According to MACE-MPA-0 (machine-learned potential), SrIrRhS6 (P312) has an elastic stiffness constant C44 of 16.51 GPa, an isotropic Poisson ratio (VRH) of 0.382, a longitudinal acoustic velocity (polycrystalline average) of 3.617 km s⁻¹, a transverse sound velocity vt of the polycrystalline aggregate of 1.583 km s⁻¹ and a Debye characteristic temperature from elastic data of 193.1 K.
According to PET-OMAD-S (machine-learned potential), Mg2HfGeSe6 (R3) has an elastic stiffness constant C44 of 21.09 GPa, an isotropic Poisson ratio (VRH) of 0.334, a longitudinal acoustic velocity (polycrystalline average) of 4.035 km s⁻¹, a transverse sound velocity vt of the polycrystalline aggregate of 2.017 km s⁻¹ and a Debye characteristic temperature from elastic data of 236.9 K.
According to SevenNet-l3i5+D3(BJ) (machine-learned potential), MgGeTeO6 (P312) has an elastic stiffness constant C44 of 53.47 GPa, an isotropic Poisson ratio (VRH) of 0.265, a longitudinal acoustic velocity (polycrystalline average) of 6.290 km s⁻¹, a transverse sound velocity vt of the polycrystalline aggregate of 3.558 km s⁻¹ and a Debye characteristic temperature from elastic data of 529.6 K.
At the PET-MAD-S 1.6 (machine-learned potential) level, Pb4CdTe5 (I4/m) shows an elastic stiffness constant C44 of 11.06 GPa and an isotropic Poisson ratio (VRH) of 0.290.
According to Stillinger-Weber (force field), ordered HgS0.8Te0.2 (P3m1) has an elastic stiffness constant C44 of 19.08 GPa, an isotropic Poisson ratio (VRH) of 0.353, a longitudinal acoustic velocity (polycrystalline average) of 3.356 km s⁻¹, a transverse sound velocity vt of the polycrystalline aggregate of 1.599 km s⁻¹ and a Debye characteristic temperature from elastic data of 179.5 K.
According to SevenNet-0 (machine-learned potential), Ca2Zn3SSe4 (R3m) has an elastic stiffness constant C44 of 9.16 GPa, an isotropic Poisson ratio (VRH) of 0.358, a longitudinal acoustic velocity (polycrystalline average) of 4.091 km s⁻¹, a transverse sound velocity vt of the polycrystalline aggregate of 1.926 km s⁻¹ and a Debye characteristic temperature from elastic data of 214.2 K.
At the SevenNet-0 (machine-learned potential) level, KLaHf2O6 (P4/mmm) shows an elastic stiffness constant C44 of 72.21 GPa, an isotropic Poisson ratio (VRH) of 0.278, a longitudinal acoustic velocity (polycrystalline average) of 6.184 km s⁻¹, a transverse sound velocity vt of the polycrystalline aggregate of 3.428 km s⁻¹ and a Debye characteristic temperature from elastic data of 471.1 K.
According to MACE-MPA-0 (machine-learned potential), Rb3MoO3F3 (R3) has an elastic stiffness constant C44 of 14.49 GPa, an isotropic Poisson ratio (VRH) of 0.313, a longitudinal acoustic velocity (polycrystalline average) of 3.471 km s⁻¹, a transverse sound velocity vt of the polycrystalline aggregate of 1.810 km s⁻¹ and a Debye characteristic temperature from elastic data of 220.3 K.
At the MACE-MPA-0 (machine-learned potential) level, MgInZr8Ag2 (I4/mmm) shows an elastic stiffness constant C44 of 52.13 GPa, an isotropic Poisson ratio (VRH) of 0.323, a longitudinal acoustic velocity (polycrystalline average) of 4.274 km s⁻¹, a transverse sound velocity vt of the polycrystalline aggregate of 2.184 km s⁻¹ and a Debye characteristic temperature from elastic data of 259.8 K.
According to SevenNet-0+D3(BJ) (machine-learned potential), Cs3F2Cl (P-3m1) has an elastic stiffness constant C44 of 11.70 GPa, an isotropic Poisson ratio (VRH) of 0.281, a longitudinal acoustic velocity (polycrystalline average) of 2.778 km s⁻¹, a transverse sound velocity vt of the polycrystalline aggregate of 1.534 km s⁻¹ and a Debye characteristic temperature from elastic data of 160.8 K.
According to PET-OMat-S (machine-learned potential), In4P2AsSb (P3m1) has an elastic stiffness constant C44 of 17.29 GPa, an isotropic Poisson ratio (VRH) of 0.306, an empirically estimated Vickers hardness of 3.170 GPa, a longitudinal acoustic velocity (polycrystalline average) of 3.870 km s⁻¹, a transverse sound velocity vt of the polycrystalline aggregate of 2.044 km s⁻¹ and a Debye characteristic temperature from elastic data of 219.8 K.
According to PET-OMAD-S (machine-learned potential), RbScSe2 (R-3m) has an elastic stiffness constant C44 of 27.01 GPa, an isotropic Poisson ratio (VRH) of 0.252, a longitudinal acoustic velocity (polycrystalline average) of 4.097 km s⁻¹, a transverse sound velocity vt of the polycrystalline aggregate of 2.358 km s⁻¹ and a Debye characteristic temperature from elastic data of 261.0 K.
According to PET-OMat-S (machine-learned potential), Cr6ZnSi (P4/mmm) has an elastic stiffness constant C44 of 112.3 GPa, an isotropic Poisson ratio (VRH) of 0.190, a longitudinal acoustic velocity (polycrystalline average) of 5.793 km s⁻¹, a transverse sound velocity vt of the polycrystalline aggregate of 3.585 km s⁻¹ and a Debye characteristic temperature from elastic data of 509.4 K.
At the PET-OMAD-S (machine-learned potential) level, Lu3Ag2Al (P-3m1) shows an elastic stiffness constant C44 of 27.86 GPa, an isotropic Poisson ratio (VRH) of 0.324, a longitudinal acoustic velocity (polycrystalline average) of 3.456 km s⁻¹, a transverse sound velocity vt of the polycrystalline aggregate of 1.763 km s⁻¹ and a Debye characteristic temperature from elastic data of 211.2 K.
At the MACE-MPA-0 (machine-learned potential) level, Ti2NbGe3 (P-6m2) shows an elastic stiffness constant C44 of 93.06 GPa, an isotropic Poisson ratio (VRH) of 0.373, a longitudinal acoustic velocity (polycrystalline average) of 5.191 km s⁻¹, a transverse sound velocity vt of the polycrystalline aggregate of 2.338 km s⁻¹ and a Debye characteristic temperature from elastic data of 308.8 K.
According to MACE-MPA-0 (machine-learned potential), CaCu2GeSi (I4mm) has an elastic stiffness constant C44 of 49.38 GPa, an isotropic Poisson ratio (VRH) of 0.278, a longitudinal acoustic velocity (polycrystalline average) of 5.297 km s⁻¹, a transverse sound velocity vt of the polycrystalline aggregate of 2.936 km s⁻¹ and a Debye characteristic temperature from elastic data of 377.4 K.